Mo(C6H6)2(NH3) adsorbed on Mo/N-terminated β-Mo2N(001) / rev-vdW-DF2 / d(C–H) in the adsorbate 1.15 Å / max. C-C bond length (adsorbate) 1.50 Å / d(Mo–N) in the adsorbate 2.31 Å
o-Hf0.5Zr0.5O2 (Pca2₁, polar) with 3.12% of O sites vacant and uncompensated, (111) film at -2% biaxial strain, one quasi-random Hf16Zr16O62 cell, single domain, axis 1 the long one and 3 along the polarization as counted from fluorite / LDA (remark: not checked against measurements) / piezoelectric strain coefficient d33,f of a clamped thin film, normal to the film plane -3.48 pm/V